DFT results

Crystal, Space group, System, Method, Result
GaC5NH5I3, P-1, substitutional zinc impurity at the gallium site (Zn_Ga), "the study of a defect (r²SCAN+rVV10, along one configuration coordinate)", defect Huang-Rhys factor S 40.2; room-temperature linewidth of the acceptor emission band 0.50 eV
Nb2Pt3 intermetallic, I4/mmm, (001) facet, r²SCAN, surface energy per unit area 1.78 J m⁻²
Zr2In2Si3Te, Cmcm, -, r²SCAN+rVV10, total magnetic moment per atom 0.00 μB/atom
Ti4ON3(100) slab, Pm-3m, slab: large, RPBE, H adsorption energy (RPBE) 0.08 eV